* lanthanum dititanate (La₂Ti₂O₇) (C2/m, No. 12): r²SCAN+D3(BJ)-ATM (remark: doubtful) electron band mass 2.33 m_e
* Pt₂Ge (P6₃/mmc, No. 194): WC heat of formation -0.24 eV/atom
* BaAu3Si (R3m): PET-MAD-S 1.6 (machine-learned potential) energy relative to the I4mm phase -1.06 meV per atom
* SrMn₂P₂ (Fmmm, No. 69): PBEsol volume per atom 16.4 Å³ per atom
* K2GeMoN4 (I-4): MACE-MPA-0 (machine-learned potential) elastic stiffness c44 16.35 GPa, ν (Hill average) 0.344, longitudinal sound velocity v_l (polycrystalline) 4.610 km/s, v_t (polycrystal) 2.246 km/s, elastic Debye temperature θ_D 290.2 K
* PtCu2In (I-4m2): SevenNet-0 (machine-learned potential) Hill shear modulus 25.76 GPa, polycrystalline Young's modulus (Hill) 72.63 GPa, elastic stiffness c11 160.8 GPa, elastic stiffness c12 119.8 GPa, elastic stiffness c13 122.7 GPa, elastic stiffness c33 158.5 GPa
* Ga2At3 (I41/amd), -1.5% biaxial strain in the (110) plane: r2SCAN a 6.689 Å, lattice parameter c 16.67 Å, calculated density 6.856 g/cm³, ⟨d_NN⟩ 3.335 Å, shortest At–neighbor distance in the first coordination shell 3.324 Å, d_max from At to its first coordination shell 3.436 Å
* BaCaZnMg (F-43m): HSE06 (remark: doubtful: it includes the strain energy of another functional's geometry) heat of formation -0.07 eV/atom
* marcasite-type iron diselenide (Pnnm, No. 58): PBEsol computed bandgap 0.31 eV; vs measured: band gap = 1.0 eV (orthorhombic)
* TlLiZn3O4 (Cm), on the lattice of TlLiCd3O4: DD-r²SCANH+SOC (remark: doubtful: a control may not isolate what it is meant to, or may not be quite as described) computed bandgap 3.73 eV
* In₂AlAs₂Sb (Imm2, No. 44): PBEsol frequency of the lowest Γ-point optical mode (negative values denote imaginary frequencies) 43.94 cm^-1, direction-averaged lattice contribution to the thermal conductivity at 300 K 12.48 W m-1 K-1, mean κ_lat of the monoisotopic crystal at T = 300 K 12.53 W m-1 K-1
* TaCo2In (Fm-3m): PBEsol frequency of the lowest Γ-point optical mode (negative values denote imaginary frequencies) 158.7 cm^-1